Simulation summary

1. MgZnO2 (P3m1), neutral He interstitial, 36-atom cell, from the pure elements: r2SCAN energy of formation 1.1 eV
2. Hf2SnSe5Te (Cm), neutral Se vacancy (site 4 of 5), 27-atom cell, from the pure elements: PET-MAD-S 1.6+D3(BJ) (machine-learned potential) energy of formation 1.9 eV
3. tetragonal Ca₂IrCuN (P4/mmm), neutral Bᵢ, 30-atom cell, chemical potentials of the pure elements: r2SCAN energy of formation 0.7 eV
4. hexagonal TaCo (P6₃/mmc), neutral Co_Ta (16-fold site), in the cobalt-rich limit, using a cell of 36 atoms: MACE-MPA-0 (machine-learned potential) energy of formation 0.5 eV
5. MgCd2ZnS4 (R3m), neutral S vacancy (next to 3 Mg and 1 Zn), 32-atom cell, from the pure elements: OFR2 (remark: doubtful: it includes the strain energy of another functional's geometry) energy of formation 4.2 eV
6. Ta2Pd (Fmmm), neutral Ta vacancy, 27-atom cell, Ta-rich: r²SCAN-L (remark: doubtful: it includes the strain energy of another functional's geometry) energy of formation 2.5 eV
7. In3GaN2As2 (Cm), neutral H interstitial, 48-atom cell, from the pure elements: PET-OMat-S (machine-learned potential) energy of formation -0.3 eV
8. NbVAl6 (P4/mmm), neutral Al vacancy (next to 8 Al, 2 Nb and 2 V), 32-atom cell, from the pure elements: HSE06 (remark: doubtful: it includes the strain energy of another functional's geometry) energy of formation 3.2 eV
9. hexagonal BN (P6̄m2), neutral V_N (site 1 of 2), in the boron-rich limit, using a cell of 48 atoms: PET-OMat-S (machine-learned potential) (remark: doubtful: it includes the strain energy of another functional's geometry) energy of formation 4.4 eV
10. orthorhombic ordered AlAs₀.₇₅Sb₀.₂₅ (Amm2), neutral V_Al (site 2 of 5), 48-atom cell, chemical potentials of the pure elements: PET-OMAD-S (machine-learned potential) energy of formation 2.7 eV
11. monoclinic Hf₄Ti₂Al₃C₃ (C2/c), neutral V_Al (site 2 of 2), 24-atom cell, chemical potentials of the pure elements: HSE06 (remark: doubtful: it includes the strain energy of another functional's geometry) energy of formation 3.0 eV
12. trigonal TaTi₂C₂Si (P3̄m1), neutral Nᵢ, 48-atom cell, chemical potentials of the pure elements: PBEsol energy of formation -1.0 eV
13. RhCo3 (P63/mmc), neutral H interstitial, 24-atom cell, Co-rich: HSE06 (remark: doubtful: it includes the strain energy of another functional's geometry) energy of formation -0.4 eV
14. filled β-Mn-type Mo₃Ni₂N, neutral V_N, 24-atom cell, chemical potentials of the pure elements: vdW-DF3-opt2 (remark: doubtful: it includes the strain energy of another functional's geometry) energy of formation 2.5 eV
15. monoclinic Sr₂IrGa₂ (C2/m), neutral V_Ga (9-fold site), 30-atom cell, chemical potentials of the pure elements: HSE06 (remark: doubtful: it includes the strain energy of another functional's geometry) energy of formation 1.3 eV
16. monoclinic Sr₃Pt₇Zn₂ (C2/m), neutral Pt_Zn, 48-atom cell, chemical potentials of the pure elements: PBEsol energy of formation 0.7 eV
17. triclinic BaRh₂F₁₂ (P1̄), neutral V_F (site 5 of 6), 30-atom cell, chemical potentials of the pure elements: rVV10 energy of formation 2.7 eV
18. LaBiTe (Pnma), neutral Bi vacancy, 24-atom cell, from the pure elements: PBEsol energy of formation 1.5 eV
19. Zr3Ti4NiSi8 (Pm), neutral Zr vacancy (site 2 of 3), 32-atom cell, from the pure elements: r²SCAN+SOC (remark: doubtful: it includes the strain energy of another functional's geometry) energy of formation 3.5 eV
20. orthorhombic YHf₂N₃ (Immm), neutral V_N (site 1 of 2), 30-atom cell, chemical potentials of the pure elements: r2SCAN (remark: doubtful) energy of formation 3.8 eV
21. orthorhombic ordered In₀.₅Ga₀.₅As₀.₅Sb₀.₅ (P222₁), neutral Oᵢ, 32-atom cell, chemical potentials of the pure elements: PBEsol energy of formation -1.3 eV
22. orthorhombic Hf₂CrN₃ (Immm), neutral Bᵢ, 30-atom cell, chemical potentials of the pure elements: SOGGA11 (remark: doubtful: it includes the strain energy of another functional's geometry) energy of formation 4.1 eV
23. orthorhombic VW₄Ge₂Si₈ (Fmm2), neutral vanadium-on-Ge antisite defect, 45-atom cell, chemical potentials of the pure elements: r2SCAN energy of formation 0.6 eV
24. rhombohedral ordered Ba₀.₅Sr₀.₅TlI₃ (R3), neutral Ba_Tl (site 2 of 2), 30-atom cell, chemical potentials of the pure elements: PBEsol energy of formation -1.2 eV